First-principles data

the second transition state in the aqueous oxidation of the Si-H bond of SiH2(NH2)-H (a cluster model of hydrogen-rich nitride or polysilazane) by peracetic acid (3 further explicit waters, etchant at 1 mol/L, multistep oxidation; at this point: H-O forms, Si-H breaks and O-O breaks) was studied in ωB97M-V/SMD//B3LYP-D4, where its Si-H Wiberg bond order (bond to the leaving group) equals 0.59, its intrinsic atomic orbital charge on the central Si equals 1.06 e and its intrinsic atomic orbital charge on the leaving H equals -0.15 e. F(i) diffusion in tetragonal Ta4N3 in I4/mmm (kick-out of N by F en route, slow direction, weak anisotropy) was studied in PBEsol + harmonic transition-state theory on rescaled r2SCAN geometries and vibrations (remark: not checked against measurements), where its log10 of the diffusivity in m²/s (100 °C) equals -44.9, its log10 of the diffusivity in m²/s (400 °C) equals -27.8, its log10 of the diffusivity in m²/s (800 °C) equals -19.9, its activation energy of diffusion (Arrhenius slope at 400 °C) equals 2.84 eV and its log10 of the diffusion prefactor D0 in m²/s (400 °C) equals -6.5. Within DFT (r2SCAN), Cu_Ga at the Ga core of the Lomer edge dislocation in cubic GaP (gallium phosphide) in F-43m (Burgers vector 1/2⟨110⟩, line along ⟨110⟩, glide plane (001), core structure: 5/7 ring, one defect per 15.4 Å of line) (remark: not checked against measurements; the crystal between the cell's cores is strongly sheared) is found to have a transition level above the bulk valence band (+1/0, in the bulk) of 0.02 eV, a transition level above the bulk valence band (0/-1, in the bulk) of 0.19 eV and a transition level above the bulk valence band (-1/-2, in the bulk) of 0.63 eV. The O(As)–N(As) complex in GaAs (gallium arsenide) (charge +1, Cs symmetry, local vibrational mode: the 2nd highest of 6) was studied in DFT (r2SCAN), where its harmonic wavenumber equals 434 cm-1, its harmonic wavenumber (64-site cell, one k-point) equals 437 cm-1 and its harmonic wavenumber (¹⁵N in place of ¹⁴N at the defect's N) equals 421 cm-1. Within HSE06-D3(BJ)//r2SCAN+rVV10, the reaction Zr* + 4 F* + 4 C2H6(g) → Zr vacancy + Zr(C2H5)4(g) + 4 HF(g) at a top Zr atom (originally bonded to 6 F; already out on the surface, 6.4 Å from its lattice site) on m-ZrO2(-111) fluorinated to 18.0 F per nm² (1.33 nm² cell of a rebuilt version of the surface) (remark: r2SCAN+rVV10 missed its lab check on which materials etch; the surface has many rebuilt forms, and lower ones may exist; the surface is metastable, as it has a lower form) is found to have an overall reaction energy per atom removed of 12.30 eV. Within r2SCAN+rVV10, the band of the symmetric Si-C stretch of CH3 bonded to Si (one mode per cell) at the reacting site after the step O-H* + SiMe3(NMe2) → O-SiMe3* + HNMe2 on hydroxylated α-Al2O3(1-102) (4.1 terminal OH/nm², 4.1 bridging OH/nm²) (cell area 1.2 nm²) (remark: the product may have lower forms) is found to have a mean length of the stretching bonds of 1.867 Å, a Cartesian force constant between the bond's two atoms (along the bond) of 14.8 eV/Å² and a share of the named motion in the band of 70 %. Within transition-state theory on RPBE with r2SCAN+rVV10's prefactor, a single Ru adatom at an A step (with a square microfacet) of Au(111) (remark: the same calculation in r2SCAN+rVV10 missed its lab check on barriers; the adatom is metastable, as it's lower once it enters or rearranges the surface) is found to have a rate per path of descending the step by a hop (25 °C) of 2200 s⁻¹, a rate per path of descending the step by a hop (100 °C) of 150000 s⁻¹, a rate per path of descending the step by a hop (250 °C) of 1.8e+07 s⁻¹ and a rate per path of descending the step by a hop (400 °C) of 2.6e+08 s⁻¹. Within PBEsol on HSE06 geometries, the Ti(Ga)–Li(Ga) complex in beta-gallium oxide (charge +2, spin 3/2, on the Ga site with 4 O at a mean 1.84 Å and the Ga site with 6 O at a mean 2.00 Å, about Cs symmetry, nucleus: Ti with 6 O at 1.88 to 2.13 Å, part of the defect, 3.65 Å from the atom with the most spin) (remark: not checked against measurements; the ground state is unsure; the sign means little, as η is near 1) is found to have a quadrupole coupling eQVzz/h of ⁴⁷Ti of 29.3 MHz. K diffusion via vacancies in hexagonal TaB2 (tantalum diboride) in P6/mmm (Ta-site substitutional–vacancy pair, vacancy also on the Ta site) was studied in RPBE on r2SCAN geometries (remark: not checked against measurements; activation energies built on it missed their lab check), where its migration barrier (within the (001) plane) equals 6.18 eV, its upper bound on the migration barrier (in all three dimensions) equals 8.46 eV and its top of the highest hop in which the guest moves (above the lowest guest-vacancy pair) equals 3.45 eV. Within hybrid DFT (HSE06), substitutional F on the O site in amorphous Ga-Zn-O (Ga:Zn = 2:1) (3-site average, defect anion coordination 2 Ga + 1 Zn, EF = EC, chemical potentials from ½F2 and ½O2) (remark: a learned potential made the glass; not checked against measurements) is found to have a formation energy (charge -1) of 0.19 eV. Substitutional Hf on the Si site at the 90° Shockley partial dislocation in cubic Si (silicon) in Fd-3m (Burgers vector 1/6⟨112⟩, line along ⟨110⟩, glide plane (111), core structure: glide set, with the double-period reconstruction, one defect per 15.4 Å of line) was studied in DFT (r2SCAN) (remark: this method missed its lab check), where its binding energy to the dislocation (positive if they attract, charge 0) equals 1.18 eV. Within optB88-vdW on rev-vdW-DF2 geometries, an ordered monolayer of the carboxylic acid C5H10O2 (R-COOH → RCOO* + ½ H2, R = butyl) on bare NiAl(110) surface (3.46 molecules/nm², 2 per cell) (remark: this kind of calculation missed its lab check; such changes were mostly too negative; noisy by about 0.05 eV) is found to have a change in work function on coating of -1.53 eV. Within TASK, Sn replacing Ga near the interface of an amorphous HfO2 layer on amorphous InGa3Zn2O8 (a-InGa3Zn2O8 side, 1.4 Å from interface 1, site with 5 O nearest neighbors) (remark: one site in one model; shallow levels aren't counted; includes a wider rearrangement of the stack; a lower state of another sort isn't counted) is found to have a stable charge across the gap of amorphous InGa3Zn2O8 of 1 e. Within hybrid DFT (HSE06), the N(O)–F(O) complex in rutile tin dioxide (charge +1, spin 1/2, about C2v symmetry, nucleus: O with 3 Sn at 2.01 to 2.06 Å, 3.27 Å from the atom with the most spin, mean of 2 alike) is found to have a principal ¹⁷O hyperfine value (smallest in size) of 1.18 MHz, a principal ¹⁷O hyperfine value (middle in size) of 1.28 MHz, a principal ¹⁷O hyperfine value (largest in size) of 1.85 MHz and a core-polarization part of the isotropic ¹⁷O hyperfine coupling of -0.33 MHz. Within HSE06 on r2SCAN geometries, an O atom (neighbours In at 2.10 Å (which has 6 O), In at 2.16 Å (5 O), In at 2.17 Å (6 O); 3.9 Å from the defect) at an O vacancy holding one H (charge -1; as H on metal; the missing O was bonded to 1 In and 3 Zn; nearest metals Zn at 1.9 Å, Zn at 2.1 Å, In at 2.3 Å, Zn at 2.4 Å and Zn at 2.8 Å) in amorphous ternary oxide containing indium and zinc in a mole ratio of 1 to 2 (remark: such values missed their lab check; a learned potential made the glass; it may ionize in a larger cell; metals trap two of the electrons, and in HSE06 such forms are almost never as stable as charge +1; the sign means little, as η is near 1) is found to have a quadrupole coupling C_Q of ¹⁷O of -3.77 MHz and a field-gradient asymmetry η of 0.95. Within hybrid DFT (HSE06), an O atom (bonded to 3 Al at 1.78 to 1.83 Å; 2.5 Å from the defect's centre; 0.6 Å into the amorphous Al2O3 from the interface) at interstitial H (charge -1; 1.4 Å into the amorphous SiO2 from the interface) in a stack of amorphous SiO2 with an amorphous Al2O3 overlayer (remark: one small model of the interface) is found to have an intrinsic-atomic-orbital (IAO) charge of O (ground state) of -0.92 e. Within r2SCAN+rVV10, a surface Zn atom (bonded to 3 O, and to F of the adsorbate; 0.2 Å above the adsorbate-free surface's top heavy atom; one of 2 alike) beside reacted ClF3 (split into ClF2 (on O and Zn) and F (on Zn)) on clean wz-ZnO(10-10) surface (coverage 0.75 × 10¹⁴ cm⁻²) (remark: other products may be lower) is found to have a shortest bond length Zn-O of 1.98 Å, a longest bond length Zn-O of 2.24 Å and a bond length Zn-F (to the adsorbate) of 1.95 Å. Within hybrid DFT (HSE06), Ca on Al's site next to Ca on Al's site in wurtzite AlN in P63mc (charge 0, spin 1, about C1 symmetry, nucleus: Al with 4 N at 1.84 to 1.89 Å, 1.84 Å from the atom with the most spin, mean of 2 alike) (remark: the isotropic part lacks core polarization) is found to have a principal ²⁷Al hyperfine value (smallest in size) of -13.4 MHz, a principal ²⁷Al hyperfine value (middle in size) of -14.7 MHz and a principal ²⁷Al hyperfine value (largest in size) of -15.3 MHz. Within hybrid DFT (HSE06), a V_O defect in the vicinity of the polar-face 4H-SiC/nitrided SiO2 interface (C-face 4H-SiC(000-1) with nitrided SiO2, site bonded to 2 Si in the amorphous SiO2, 5.4 Å from interface 2) (remark: one site in one model; the carrier is trapped on other atoms nearby; its rebonding leaves an atom further out short of a bond) is found to have a shortest distance across the vacancy, Si-Si (charge state +1) of 4.63 Å and a largest Hirshfeld spin of one atom, on C (charge state +1) of 0.61 μB. Within hybrid DFT (HSE06), H interstitial in amorphous Ga-Zn-O (Ga:Zn = 1:1) (EF at CBM, ½H2 as reference state, 162-atom structure no. 4) (remark: a learned potential made the glass; not checked against measurements; includes a lasting rearrangement of the glass) is found to have a formation energy at the most stable site (charge -1, as a hydroxyl beside two trapped electrons) of 0.13 eV. Within DFT (r2SCAN), the H(i)–H(i) complex in CdTe (cadmium telluride) (charge 0, D2d symmetry, local vibrational mode: the 3rd highest of 5, mainly a rattling of the whole H2 molecule) is found to have an isotope shift of the harmonic wavenumber (D in place of H at both of the defect's H) of -126.9 cm-1 and a harmonic H/D wavenumber ratio (D in place of H at both of the defect's H) of 1.407. Within HSE06-D3(BJ)//r2SCAN+rVV10, the etch step (*O)Si(OH)3 + H2O(g) + H2O(g) → *OH + H2O(g) + Si(OH)4(g) (H2O breaking the last Si-O back bond, with a second H2O as the proton's relay; once the site has reacted with 2 H2O) on amorphous SiO2 with a free OH density of 1.4 nm⁻² (initial coordination shell of the reacting Si: 4 O at 1.62, 1.62, 1.63 and 1.64 Å, scissile bond 1.64 Å, supercell area 1.45 nm²) (remark: one patch of a glass that a learned potential made; one site of one small amorphous model; the surface is metastable, as it has a lower form) is found to have a computed gap of the thin slab with its surface states (before the step) of 6.78 eV, a highest occupied level of the slab (before the step, relative to vacuum) of -8.89 eV, a lowest unoccupied level of the slab (before the step, relative to vacuum) of -2.11 eV, a computed gap of the thin slab with its surface states (at the transition state) of 6.70 eV, a computed gap of the thin slab with its surface states (after the step, with any gaseous product gone) of 6.78 eV and a highest occupied level of the slab (after the step, with any gaseous product gone, relative to vacuum) of -8.38 eV. A C atom (bonded to H and 2 C, and to Cu of the surface) of intact adsorbed hexafluoroacetylacetone (enol) on uncovered (100) face of copper (coverage 0.99 × 10¹⁴ cm⁻²) was studied in r2SCAN+rVV10, where its bond length C-H equals 1.08 Å, its shortest bond length C-C equals 1.39 Å, its longest bond length C-C equals 1.47 Å, its bond length C-Cu (to the surface) equals 2.24 Å and its height above the adsorbate-free surface's top heavy atom equals 2.2 Å. Ag(In) in bixbyite indium oxide (indium site having 6 oxygen neighbours, mean distance 2.18 Å, excess of spin-up over spin-down worth 0 μB at charge +2 and 1 μB at charge +1) was studied in HISS (remark: a lower electronic state was found; the host also self-traps holes; such barriers missed their lab check, and real ones can be far lower), where its classical capture barrier from the configuration-coordinate curves (hole capture at charge +1) equals 0.03 eV and its Marcus capture barrier (hole capture at charge +1) equals 0.03 eV.